Calculated properties

rigid-ion Morse (force field) predicts that Sr2Sn3O8 (110) [C2/m] (16.7 Å film) has a surface formation energy of 1.22 J/m2.

PET-MAD-S 1.6+D3(BJ) (machine-learned potential) predicts that Ba3Se2Po (10-10) [P-3m1] (12.3 Å film) has a surface formation energy of 0.94 J/m2.

DFT-r2SCAN gives Zn3Al (110) [P4/mmm] (11.8 Å film) a surface formation energy of 1.06 J/m2.

DFT-HSE06 gives GdGa2 (11-20) [P6/mmm] (6.3 Å film) (remark: doubtful: it includes the strain energy of another functional's geometry) a surface formation energy of 1.37 J/m2.

DFT-HSE06 predicts that the (001) surface of CaPd2Sb [Pnma] (9.1 Å film) (remark: doubtful: it includes the strain energy of another functional's geometry) has a surface formation energy of 1.05 J/m2.

MS2 gives InTe (101) [I4/mcm] (5.4 Å film) (remark: doubtful: it includes the strain energy of another functional's geometry) a surface formation energy of 0.20 J/m2.

HSE12 predicts that RhPt3In (001) [Cmcm] (7.9 Å film) (remark: doubtful: it includes the strain energy of another functional's geometry) has a surface formation energy of 1.85 J/m2.

MACE-MPA-0 (machine-learned potential) gives RbCuCl3 (100) [I4/mmm] (6.8 Å film) a surface formation energy of 0.08 J/m2.

DFT-HSE06 gives La2Pd2O5 (101) [P42/m] (8.5 Å film) a surface formation energy of 1.33 J/m2.

PET-OMAD-S (machine-learned potential) gives Ca3N2 (100) [C2/m] (19.4 Å film) a surface formation energy of 0.78 J/m2.

DFT-r2SCAN gives ZrTe2 (001) [C2/m] (14.5 Å film) a surface formation energy of 0.85 J/m2.

r²SCAN+SOC predicts that SrTe (10-10) [P63/mmc] (11.9 Å film) (remark: doubtful: it includes the strain energy of another functional's geometry) has a surface formation energy of 0.50 J/m2.

DFT (LDA) gives the (100) surface of HfNbAu [P4/nmm] (8.5 Å film) (remark: doubtful: it includes the strain energy of another functional's geometry) a surface formation energy of 2.33 J/m2.

DFT-HSE06 gives WAl (100) [P4/nmm] (13.0 Å film) (remark: doubtful: it includes the strain energy of another functional's geometry) a surface formation energy of 2.95 J/m2.

r²SCAN+SOC gives Pd4CuAl3 (110) [P4/mmm] (8.6 Å film) (remark: doubtful: it includes the strain energy of another functional's geometry) a surface formation energy of 1.40 J/m2.

vdW-DF-C09 predicts that La2PAs (11-20) [R-3m] (8.5 Å film) (remark: doubtful: it includes the strain energy of another functional's geometry) has a surface formation energy of 1.39 J/m2.